First-principles data

Task: estimate the DFT-PBEsol result for the band of the scissor of SiH2 bonded to two Si (mixed with the scissor of SiH2 bonded to Si; one mode per cell) at the reacting site after the step Si2H6(g) → Si2H5* + H* (at the two atoms of one dimer (bare Si and bare Si)) on bare Si(001)-2×1 (simulation cell of 2.4 nm²) (remark: not checked against measurements; the product may have lower forms).
Answer: infrared intensity (per cell, field normal to the surface) 40 km/mol

Task: estimate the DFT-PBEsol result for the band of the bend of OH bonded to Si (mixed with the motion of the slab's own bonds; Si-O stretch of OH bonded to Si; 2 modes per cell) at the reacting site before the step O-H* + Hf(NEtMe)4 → O-Hf(NEtMe)3* + HNEtMe on Q³ α-cristobalite SiO2(101) surface (4.9 SiOH nm⁻²) (simulation cell of 1.6 nm²) (remark: not checked against measurements; rough, from few k-points).
Answer: infrared intensity (per cell, summed over both in-plane directions) 110 km/mol